Computed values

| formula | system | functional | remark | result |
|---|---|---|---|---|
| TiN(111) terminated by a full O overlayer where the next N plane would sit, with one H per three O | reaction O-H* + MoO2Br2 → O-MoOBr2(OH)*, 0.93 nm² slab cell, gas phase at 10 Pa | transition-state theory on optB88-vdW//r2SCAN+rVV10 | r2SCAN+rVV10 missed its lab check on sticking probabilities; crowded by its periodic images; the adsorbed molecule is an ion; the product can fall back, so it assumes a further step that takes 1 s | log10 of the net rate per site in s⁻¹, ignoring competing reactions (150 °C) 0.2; log10 of the net rate per site in s⁻¹, ignoring competing reactions (250 °C) -2.2; log10 of the net rate per site in s⁻¹, ignoring competing reactions (350 °C) -4.1; log10 of the net rate per site in s⁻¹, ignoring competing reactions (450 °C) -5.4 |
| bare Mo(110) slab | reaction MoOCl4 → MoCl4* + O* at a full inhibitor layer of butylphosphonic acid (bound by BuPO3H2 → PC4H10O3* + ½ H2; 5.9 per nm²), 1.54 nm² slab cell, gas phase at 10 Pa | transition-state theory on optB88-vdW//r2SCAN+rVV10 | not checked against measurements; each molecule is taken to wait as the bound ion; from a constrained structure, not a true saddle; its electronic state is in doubt; other bonds change too; the adsorbed precursor is ionized, so this holds only at about one per cell; the final products' energy is unknown; the inhibitors move aside, over an unknown barrier; the top may be a constrained point on the way into the layer; with estimated vibrations | log10 of the net rate per site in s⁻¹, ignoring competing reactions (250 °C) -73.8; log10 of the net rate per site in s⁻¹, ignoring competing reactions (400 °C) -54.8; log10 of the net rate per site in s⁻¹, ignoring competing reactions (550 °C) -44.6 |
| bare Ru(0001) slab | reaction Ru(EtCp)2 → C14H17Ru* + H* (by C-H scission; Ru(EtCp)2 = bis(ethylcyclopentadienyl)ruthenium) at a full inhibitor layer of thiophene (bound by thiophene → C4H4S*; 2.5 per nm²), 1.57 nm² slab cell, gas phase at 10 Pa | transition-state theory on optB88-vdW//r2SCAN+rVV10 | not checked against measurements; assumes that the H is carried off; with estimated vibrations | log10 of the net rate per site in s⁻¹, ignoring competing reactions (150 °C) 0.4; log10 of the net rate per site in s⁻¹, ignoring competing reactions (250 °C) -0.1; log10 of the net rate per site in s⁻¹, ignoring competing reactions (350 °C) -0.3 |
| amorphous Si3N4 with surface densities of 4.3 NH2 and 4.3 NH per nm² | reaction N-H* + HfCp(NMe2)3 → N-Hf(C5H5)(NMe2)2* + HNMe2 (HfCp(NMe2)3 = (cyclopentadienyl)tris(dimethylamido)hafnium) at a full inhibitor layer of 2,2,6,6-tetramethyl-3,5-heptanedione (enol) (bound by Hthd + NH2* → C11H19O2* + NH3; 1.7 per nm²), 1.16 nm² slab cell, gas phase at 10 Pa | transition-state theory on optB88-vdW//r2SCAN+rVV10 | not checked against measurements; from a constrained structure, not a true saddle; its edge-sharing tetrahedra may be unusually reactive; one patch of a glass that a learned potential made; the final products' energy is unknown; the slab has a lower form; with estimated vibrations | log10 of the net rate per site in s⁻¹, ignoring competing reactions (150 °C) -81.8; log10 of the net rate per site in s⁻¹, ignoring competing reactions (250 °C) -67.0; log10 of the net rate per site in s⁻¹, ignoring competing reactions (350 °C) -56.9 |